Simulation summary

rhombohedral CrAlF6 [R-3, No. 148] by LDA → hole conductivity effective mass (directional harmonic mean) 5.295 mₑ, highest spin moment of any atom 2.931 μ_B